Crystal & Symmetry & Case & Functional & Remark & Result \\
\hline
isolated neutral Sb–Cs atom pair & - & CM-frame energies, classical scattering off the repulsive wall of the lowest electronic state found & scalar-relativistic r2SCAN & not checked against measurements & σ$_m$ at 100 eV 6.28 Å²; σ$_m$ at 300 eV 3.89 Å²; σ$_m$ at 1000 eV 2.16 Å²; σ$_m$ at 3000 eV 1.14 Å² \\
the reaction RhCl* → Rh* + Cl* on Rh(211) precovered with 7.5 O per nm² & - & 1.07 nm² cell & RPBE//rev-vdW-DF2 & the barrier may be far too high, as the path may not begin at the reactant's lowest pose; the surface itself rearranges; the layer rearranges into a higher form than its reference, and a lower one may exist & activation barrier for the back reaction starting from separately adsorbed products 0.43 eV; change in transition-state energy from the clean surface, with both energies relative to the gas 1.08 eV \\
entrance-channel complex of the gas-phase ScBr$_3$ + CH$_3$OH → Sc(CH$_3$O)Br$_2$ + HBr protolysis & - & in the singlet electronic state & PW6B95-D3(BJ)//ωB97X-D3(BJ) & not checked against measurements & enthalpy at 298 K with respect to the infinitely separated reactants -134.0 kJ mol⁻¹ \\
rock salt GaN with Zn on 8.33% of the cation sites and Nb on 4.17% of the cation sites & - & stress-free, one quasi-random Ga42Zn4Nb2N48 cell & GGA-PBEsol & not checked against measurements & lattice constant a 4.245 Å \\
palladium silicide & P-62m & nitrogen diffusing interstitially, in the direction of most rapid transport, [001] & r2SCAN+rVV10 + harmonic transition-state theory on rescaled r2SCAN geometries and vibrations & not checked against measurements; one saddle of the network is mostly a move of host atoms, with an assumed prefactor & log10 diffusivity (m²/s, T = 100 °C) -22.1; log10 diffusivity (m²/s, T = 400 °C) -15.3; log10 diffusivity (m²/s, T = 800 °C) -12.2; effective activation energy of diffusivity, −k$_B$ d(ln D)/d(1/T), at 400 °C 1.13 eV; log₁₀[D₀/(m² s⁻¹)] at 400 °C -6.8 \\
Si(111) with a full layer of H, one on each top Si atom & - & etch step (*Si)GeH(OH)2 → *SiH + Ge(OH)2(g) (Ge(OH)2 leaving), 1.15 nm² surface cell & r2SCAN+rVV10 & - & interatomic Si-H distance in the activated complex (bond made by the reaction) 1.84 Å; Ge-H separation at the saddle point (bond broken in the reaction) 1.79 Å; Ge-Si separation at the saddle point (bond broken in the reaction) 2.38 Å; lower bound on the imaginary frequency of the transition state 272 cm⁻¹ \\
zinc-blende AlP & F-43m & F on P's site, neutral, F relaxed off the site, like an interstitial beside a vacancy & PBEsol (partly with r2SCAN force constants) + T-matrix & not checked against measurements & resonance frequency for phonon scattering 5.9 THz \\
gaseous BiF & - & - & PBE0-D3(BJ) & spin-orbit coupling is treated only roughly & dipole moment 3.10 D; E$_{HOMO}$ -6.22 eV; calculated HOMO-LUMO separation 3.43 eV; zero-point vibrational energy 3.3 kJ mol⁻¹; absolute entropy at 298 K (standard state) 243 J/(mol K); harmonic ν̃ of the most intense IR band 556 cm⁻¹ \\
free-standing monolayer phosphorene & - & - & dielectric-dependent range-separated hybrid r2SCAN & such values missed their lab check & VBM relative to the vacuum level -5.76 eV \\
reaction Ti(N(CH3)2)4(g) + 2 SiH4(g) → TiSi2(s) + 4 CH3NCH2(g) + 6 H2(g) & - & - & ωB97M(2) with measured sublimation enthalpies and rev-vdW-DF2's formation energy of the solid & the same calculation in ωB97M-V missed its lab check & reaction enthalpy ΔH at T = 298 K 3.72 eV \\
the gas-phase dissociative electron attachment e⁻ + YCl2(OEt) → YCl(OEt) + Cl⁻ & - & - & ωB97M-V//ωB97X-D3(BJ) & not checked against measurements & 0 K thermochemical threshold energy 1.78 eV \\
OH-terminated wurtzite ZnO(0001) (5.6 bridging OH nm⁻²) & - & band of the symmetric Mo-O stretch of O bonded to Mo and Zn (mixed with the skeletal bend at Zn bonded to four O; one mode per cell) at the reacting site after the step O-H* + MoO2Cl2 → O-MoO2Cl* + HCl, cell area 1.1 nm² & rev-vdW-DF2 & the slab has an unscreened polarization field; the product may have lower forms & average length of the stretching bonds 1.794 Å \\
Y$_2$Si$_2$O$_7$ in non-crystalline form & - & reaction Y-O + H2O → Y-OH + H-O of one molecule with one Y-O bond, at one 2.39 Å bond picked for a low transition state, with the attacked Y bonded to 8 O, and the leaving O to 1 Si and 2 Y at angles of 92° and 112° to the bond, in the product & r2SCAN+rVV10 & a learned potential made the glass; other bonds change too; the molecule falls apart with no barrier & Y···O separation of the attacked centre and the leaving atom 3.22 Å; r(Y_attacked–O_molecule) 2.28 Å; r(O_mol···H_transferred) 1.43 Å; internuclear distance r from the migrating H to the leaving-group O 1.04 Å \\
gaseous CdH2 & - & name: cadmium dihydride & binary-encounter-Bethe (BEB) theory on Hartree-Fock orbitals with an ωB97M-V threshold & not checked against measurements & maximum of the total ionization cross section σ$_{ion}$(E) for electron collisions 5.10 Å²; energy of the electron-impact ionisation cross-section maximum 73 eV \\
CO$_2$ adsorbate on non-crystalline SiO$_2$ with an areal density of 4.1 OH groups per nm² & - & adsorbed without dissociation, 0.69/nm² & RPBE-D3//r2SCAN+rVV10 & the same calculation in r2SCAN+rVV10 missed its lab check; one small patch, and a learned potential made the glass; the surface is metastable, as it has a lower form; at best metastable, as a reacted form is lower in r2SCAN+rVV10 & adsorption energy E$_{ads}$ (negative = exothermic) -0.34 eV \\
bixbyite In2O3 & Ia-3 & Cu on In's site, charge +1, spin 3/2, on the In site with 6 O at a mean 2.18 Å, about C1 symmetry, nucleus: O with 1 Cu at 2.05 Å and 3 In at 2.17 to 2.22 Å, 2.05 Å from the atom with the most spin & PBEsol on HSE06 geometries & the ground state is unsure; not a gapped ground state in this method & a$_{iso}$(¹⁷O) -13.3 MHz; anisotropic part b of the ¹⁷O hyperfine interaction (A∥ = a$_{iso}$ + 2b) -8.77 MHz; ¹⁷O quadrupolar coupling constant C$_Q$ -3.01 MHz; Voronoi atomic spin population ρ 0.172 electrons \\